crystal  system  method  remark  ε_∞ (mean)
cobalt-doped tetragonal ZrO₂ (space group P42/nmc) with Co on 9.38% of its cation sites and compensating vacancies on 4.69% of its O sites  fully relaxed, single Zr₂₉Co₃O₆₁ SQS  r2SCAN+rVV10  not checked against measurements  5.06
tetragonal (P42/nmc) ZrO₂ doped with 6.25 at.% Si (cation basis)  Zr₃₀Si₂O₆₄ SQS supercell, one configuration, matched to the polar phase's (001) plane at -3% biaxial strain, own lowest-energy orientation  DFT (LDA)  not checked against measurements; the tetragonal cell is distorted, and is tetragonal only on average  5.38
Pca2₁ HfO₂ with Zr on 75% of cation sites, the dopants filling neighbouring cation planes one after another along a  fully relaxed Zr₂₄Hf₈O₆₄ supercell  r2SCAN+rVV10  not checked against measurements  4.98
gadolinium-doped tetragonal Hf₀.₂₅Zr₀.₇₅O₂ (space group P42/nmc) with Gd on 12.5% of its cation sites and compensating vacancies on 3.12% of its O sites  fully relaxed, single Zr₂₁Hf₇Gd₄O₆₂ SQS  r2SCAN+rVV10  not checked against measurements; the tetragonal cell is distorted, and is tetragonal only on average  4.89